First-principles data

## C12H10B2N2O2 (space group P2_1/c)
r2SCAN+rVV10 results
volume per atom: 10 A^3/atom